Calculated properties

formula; symmetry; system; theory; remark; result
ordered Hf0.5Zr0.5O2; Pc; complex of fluorine replacing oxygen and a hydrogen interstitial defect, polar orthorhombic phase, Hf and Zr in alternate (001) planes, charge 0, at a 3-fold site of O, C1 symmetry, local vibrational mode: the 2nd highest of 3; RPBE at r2SCAN's lattice; -; ω_harm (96-site cell, 1 k-point) 1198 cm⁻¹
bare (110)-oriented Mo; -; "band of the in-plane vibration of H bonded to three Mo (mixed with the up-and-down vibration of H bonded to three Mo; 2 modes per cell) at the reacting site after the step EtSH → SEt* + H* (EtSH dissociates at a bond to H), 1.1 nm² cell"; r2SCAN+rVV10; "such values missed their lab check in r2SCAN+rVV10; the product may have lower forms"; "intensity-weighted band center in the harmonic approximation 754 cm⁻¹; harmonic frequency with H replaced by D 534 cm⁻¹"
monoclinic ZrO2; P21/c; interstitial O next to interstitial O, charge +2, C1 symmetry, local vibrational mode: the highest of 2, mainly a stretch of O-O; RPBE at r2SCAN's lattice; its lab check passed, but had no case like this; vibrational frequency in the harmonic approximation 860 cm⁻¹
Si(001)-(2×1):H surface (termination intact outside the sites involved); -; "band of the rock of SiH2 bonded to Ge and Si (mixed with the rock of SiH3 bonded to Si; motion of the slab's own bonds; one mode per cell) at the reacting site after the step Si2H6(g) → Si2H5* + H* (at the two atoms of one dimer (bare Si and bare Ge)), 2.4 nm² cell"; rev-vdW-DF2; "the product may have lower forms; less sure, as it couples to atoms that were held"; vibrational frequency in the harmonic approximation 324 cm⁻¹
4H-SiC; P63mc; Si on C's site next to interstitial C, 4H polytype, charge 0, C1 symmetry, local vibrational mode: the 2nd highest of 3; RPBE at r2SCAN's lattice; may lie within the host's longitudinal optical band; vibrational frequency in the harmonic approximation 982 cm⁻¹
α-quartz SiO2; -; complex of a hydrogen interstitial defect and an oxygen self-interstitial, charge +1, C1 symmetry, local vibrational mode: the 3rd highest of 3, mainly a stretch of O-O, in a phonon gap; PBEsol at r2SCAN's lattice; "its lab check passed, but had no case like this; may lie within the host's longitudinal optical band"; vibrational frequency in the harmonic approximation 890 cm⁻¹
InGaZnO4; P2/m; nitrogen interstitial defect, Ga and Zn ordered in rows, charge +3, C1 symmetry, local vibrational mode: the 2nd highest of 3 found about its light atoms, mainly a stretch of O-N; r²SCAN; "its lab check passed, but had no case like this; further local modes may be missing"; "vibrational frequency in the harmonic approximation 1205 cm⁻¹; harmonic vibrational frequency with the defect's ¹⁴N replaced by ¹⁵N 1179 cm⁻¹; harmonic LVM frequency with one ¹⁶O located 1.28 Å from the defect N replaced by ¹⁸O 1183 cm⁻¹"
wurtzite ZnO; -; carbon replacing oxygen, charge 0, Cs symmetry, local vibrational mode: the only one; RPBE at r2SCAN's lattice; "its lab check passed, but had no case like this; may lie within the host's longitudinal optical band"; ω_harm (72-site cell, 1 k-point) 614 cm⁻¹
hydroxyl-terminated hexagonal La2O3(0001) with a surface OH density of 10.0 nm⁻²; -; "band of the O-H stretch of OH bonded to two La (mixed with the O-H stretch of OH bonded to three La; one mode per cell), 1.2 nm² cell"; PBEsol; "such values missed their lab check in r2SCAN+rVV10; one of several forms of this termination"; vibrational frequency in the harmonic approximation 3680 cm⁻¹
C; Fd-3m; As on C's site next to interstitial H, charge 0, C3v symmetry, local vibrational mode: the highest of 2, mainly a stretch of As-H; r²SCAN; -; "vibrational frequency in the harmonic approximation 2814 cm⁻¹; harmonic LVM frequency ω after D-for-H substitution at the defect 2004 cm⁻¹"
hydroxylated monoclinic HfO2(-111), with 2.3 terminal OH and 2.3 bridging OH per nm²; -; band of the symmetric C-H stretch of CH3 bonded to N (2 modes per cell) at the reacting site after the step O-H* + SiMe2(NMe2)2 → O-SiMe2(NMe2)* + HNMe2, 1.3 nm² cell; PBEsol; "such values missed their lab check in r2SCAN+rVV10; the product may have lower forms"; intensity-weighted band center in the harmonic approximation 2914 cm⁻¹
(2×1)-reconstructed Si0.5Ge0.5(100) surface with each dimer atom capped by a single H; -; band of the bend of SiH bonded to three Ge (one mode per cell), 1.2 nm² cell; PBEsol; one random arrangement of the alloy; vibrational frequency in the harmonic approximation 571 cm⁻¹